DFT results

We ran DFT (PBEsol) on Sn/Ru(10$\bar{1}$0) (single adatom) and found that its distance to the nearest Ru atom (at the easiest hop's saddle) is 2.56 Å, its height above the clean surface's outermost atom (at the easiest hop's saddle) is 1.74 Å, its Bader charge (at the easiest hop's saddle) is 0.31 e and its magnitude of its Hirshfeld spin moment (at the easiest hop's saddle) is 0.00 μB.